Simulation summary

Crystal	Symmetry	Method	Calculated band gap [eV]
orthorhombic CrSeBr (chromium selenide bromide)	Pmmn	r²SCAN+rVV10	0.51
orthorhombic InSnCl3	Pnma	HSE06	3.43
InSiH2Cl	P21/m	HSE06	2.54
trigonal Si6B2As4O21	P3	DD-RSH-CAM with spin-orbit coupling	8.18